Task: estimate the hybrid DFT (HSE06) result for CuCa₁₅S₁₆ (space group I4/mmm).
Answer: calculated energy band gap 1.56 eV

Task: estimate the r2SCAN+rVV10 result for LiRhIn2 (space group Fm-3m).
Answer: calculated energy band gap 0.00 eV

Q: What does DFT (r2SCAN) give for aluminum nitride?
A: The calculated energy band gap is 4.93 eV.
When it is measured, the band gap is 6.05 eV (2H, direct).

Task: estimate the hybrid DFT (HSE06) result for AgBa₂O₂Br (space group R3̄m).
Answer: calculated energy band gap 3.97 eV

Q: What does hybrid DFT (HSE06) give for CuBa₂O₂Br (space group R3̄m)?
A: The calculated energy band gap is 3.82 eV.

Task: estimate the DFT (r2SCAN) result for wolframite-type scandium tantalate.
Answer: calculated energy band gap 4.64 eV

Task: estimate the hybrid DFT (HSE06) result for Zn16OS15 (space group I-43m).
Answer: calculated energy band gap 2.98 eV

Q: What does hybrid DFT (HSE06) give for MnCa₁₅S₁₆ (space group Im3̄m)?
A: The calculated energy band gap is 3.26 eV.

Task: estimate the hybrid DFT (HSE06) result for Na7Lu8CuS16 (space group Cm).
Answer: calculated energy band gap 2.96 eV

Task: estimate the DFT (r2SCAN) result for Ga₂Mg₂Ce (space group P4/mmm).
Answer: calculated energy band gap 0.00 eV

Task: estimate the r2SCAN+rVV10 result for Os₄LaB₄ (space group P4₂/n).
Answer: calculated energy band gap 0.00 eV